DFT results

Q: What does PBEsol on r2SCAN+rVV10 geometries give for a free-standing (101) film of 6 cation layers cut from tetragonal (P42/nmc) HfO2 (indexed on a 3.6 × 3.6 × 5.2 Å cell, bare, doped with 2 Al for Hf and 1 O vacancy per 45 Å² cell, dopants in the middle layers) (remark: not checked against measurements; the doped film is only metastable)?
A: The energy of solution with corundum consumed and monoclinic HfO2 released is 1.045 eV per Al and the absolute change on doping in the vacuum-level difference between the two faces is 0.10 eV.